Computed values

compound	symmetry	case	theory	remark	work function [eV]
Ti3Ga	Pm-3m	(111) surface, 6.9 Å film	r2SCAN+SOC	-	4.19
(11-20)-oriented hexagonal MnCuGa surface	P-6m2	6.1-Å-thick slab	AM05	-	4.42
Y2RhSi2	-	(100) film, about 13 Å thick (on the ordered crystal's own axes), with Sc for the outermost Y	r²SCAN	-	3.82
Ti3Ni	-	slab cut parallel to the (001) plane, ≈8 Å thick, Ni → Pt substitution at the outermost Ni sites	v2-sregTM	doubtful	4.24
CaPtAl	-	(10-10) film, about 12 Å thick (on the ordered crystal's own axes), with Zr for the outermost Ca	N12	-	3.31
(100)-oriented tetragonal LaRhNiAl2 surface	P4/nmm	8.5-Å-thick slab	BEEF-vdW	-	3.95
(10-10)-oriented hexagonal Mg2Eu surface	P6_3/mmc	10.8-Å-thick slab	r²SCAN	-	2.93
(10-11)-oriented rhombohedral Pd2Ni2Zn3 surface	R-3m	3.5-Å-thick slab	r²SCAN	-	4.31
(110)-oriented tetragonal Ir3PtGa4 surface	P4/mmm	6.2-Å-thick slab	HSE	-	4.84
(110)-oriented cubic Pd2AgSb surface	Fm-3m	4.6-Å-thick slab	r2SCAN+SOC	-	4.37
(001)-oriented tetragonal Fe2Ge surface	I4/mmm	11.6-Å-thick slab	r²SCAN	-	3.73
(001)-oriented orthorhombic CaNiIn2 surface	Cmcm	15.0-Å-thick slab	HSEsol	-	4.13